Calculated properties

Within HSE03, Sn$_2$GeSi in P3m1 is found to have a volume of 28.1 Å³/atom.